r2SCAN run on Mg_Zr substitutional defect in amorphous Ru50Zr50, sample mean, one value per site (remark: a learned potential made the glass) finished: q_Bader(Mg) = 1.55 e, atomic volume of Mg from Bader analysis = 6.0 Å^3, local magnetic moment of Mg = 0 μ_B, shortest interatomic distance from Mg = 2.69 Å
r2SCAN run on rutile titanium(IV) oxide, Mg_Ti-F_O associate, charge -1, atom: Mg with 1 F at 2.01 Å and 5 O at 2.02 to 2.04 Å, part of the defect finished: net Bader charge on Mg in the ground state = 1.69 e
r2SCAN run on magnesium interstitial in amorphous TaB2, relaxed from the largest voids, site-averaged (remark: a learned potential made the glass) finished: QTAIM charge of Mg at the saddle point of the hop with the smallest migration barrier = 1.60 e, volume enclosed by the zero-flux surfaces around Mg at the lowest-barrier hop's saddle point = 4.7 Å^3, Mg magnetic moment at the saddle point of the easiest hop = 0 μ_B, nearest-neighbor distance of Mg at the saddle point of the lowest-barrier hop = 2.13 Å